reaction Sc(Me-amd)Cp2* → Sc(CH3NC(CH3)NCH2)Cp2* + H* on Al/Sc-terminated Al3Sc(111), Me-amd: N,N'-dimethylacetamidinate / RPBE//rev-vdW-DF2 (remark: this method puts whole depositions too far uphill) / reaction energy for separately adsorbed reactants and products: 0.17 eV
dissociation of adsorbed Co(PF3) into Co* and PF3* on Co/Si-terminated CoSi(100) / rev-vdW-DF2 (remark: this method puts whole depositions too far uphill) / reaction energy for separately adsorbed reactants and products: 0.03 eV
*Al(CH3)3 + *CuI → *Al(CH3)3I + *Cu on Al-terminated θ-phase CuAl2(001) / RPBE//rev-vdW-DF2 (remark: this method puts whole depositions too far uphill; the surface itself rearranges) / reaction energy for separately adsorbed reactants and products: 0.40 eV
a-WO3 with 4.1 OH/nm² (W native oxide model), reaction Ru(tmm)(CO)3 → Ru(tmm)(CO)2* + CO (Ru(tmm)(CO)3 = tricarbonyl(trimethylenemethane)ruthenium) at a full inhibitor layer of acetic acid (bound by AcOH + OH* → C2H3O2* + H2O; 3.4 per nm²), less one molecule per cell,, 1.46 nm² cell / rev-vdW-DF2//r2SCAN+rVV10 (remark: not checked against measurements; one patch of a glass that a learned potential made) / E(adsorbed products) − E(separated reactants): 0.76 eV
dissociation of adsorbed CH3C(CH3)C(CH3)CH3 into adsorbed CH3C(CH2)C(CH3)CH3 and adsorbed H on the Ru/Si-terminated (110) surface of CsCl-type RuSi / rev-vdW-DF2 (remark: not checked against measurements) / reaction energy for separately adsorbed reactants and products: 0.17 eV
reaction BF* + H* → HF* + B* on Ir(211) / r2SCAN+rVV10//rev-vdW-DF2 (remark: not checked against measurements) / reaction energy for separately adsorbed reactants and products: 1.87 eV
otherwise clean GaAs(001)-c(4×4)β, reaction C2H5* → H* + C2H4(g) (β-hydride elimination; the group's β H atom goes to a surface As atom that is bonded to its site) at the two atoms of one dimer (As-C2H5 and bare As), the dimer is the middle one of its block, 1.28 nm² cell / RPBE//r2SCAN+rVV10 (remark: not checked against measurements; other bonds change too) / reaction energy to the separated products: 1.11 eV / reaction energy with products still adsorbed: 1.19 eV / desorption energy of the gaseous product: -0.08 eV
Cl-terminated Si(100)-(2×1), one Cl per dimer atom, etch step (*Si)2SiCl2 → the surface without it + SiCl2(g) (SiCl2 leaving; once the site has reacted with 1 Cl2), 1.18 nm² cell / rev-vdW-DF2//r2SCAN+rVV10 (remark: r2SCAN+rVV10 missed its lab check on desorption; includes the strain of a crowded layer) / reaction energy to the separated products: 1.15 eV / product desorption energy: 0.25 eV
reaction Mo((CH3)3CN)2(N(CH3)2)2(NH2)* → Mo((CH3)3CN)2(N(CH3)2)2* + NH2* on Mo/N-terminated β-Mo2N(001) / optB88-vdW//rev-vdW-DF2 (remark: this method puts whole depositions too far uphill) / reaction energy for separately adsorbed reactants and products: -1.20 eV
otherwise H-terminated 4H-SiC(000-1) with bilayer steps, reaction SiH3* + H* → SiH2* + H2(g) (elimination from an adsorbed fragment; the group's H leaves with the other site's H) at an atom of a step's edge and the lower terrace's nearest (Si-SiH3 and C-H), 2.62 nm² cell / ωB97M-V//r2SCAN+rVV10 with a CCSD(T) cluster correction (remark: not checked against measurements) / reaction energy to the separated products: 0.86 eV / reaction energy with products still adsorbed: 0.80 eV / desorption energy of the gaseous product: 0.06 eV
the reaction SiH2Br2* → SiHBr2* + H* on Si-terminated TaSi2(10-12) / RPBE//rev-vdW-DF2 (remark: not checked against measurements) / reaction energy for separately adsorbed reactants and products: -0.33 eV
CCHCHCCHCO* dissociation into CHCCHCHC* and CO* on Rh(211) / RPBE//rev-vdW-DF2 (remark: not checked against measurements) / reaction energy for separately adsorbed reactants and products: -1.10 eV